When the gas-phase dissociation ZnCl(dmae) → Zn(dmae) + Cl (dmae: 2-dimethylaminoethoxo) is calculated with PBE0-D3(BJ)//ωB97X-D3(BJ) (remark: not checked against measurements), the bond dissociation energy at 0 K is 4.65 eV. We ran ωB97X-D3(BJ) on the reactant complex of the gas-phase reaction Si(CH3)3(N(CH3)2) + cyclo[OSiH2OSiH2OSiH2] → Si(CH3)3(OSiH2OSiH2OSiH2N(CH3)2) (singlet; second reactant: a molecular model of a siloxane ring of three Si; surface modeled: silica) and found that its Si-N distance (bond that the reaction forms) is 2.41 Å and its Si-N Mayer bond order (bond that the reaction forms) is 0.26.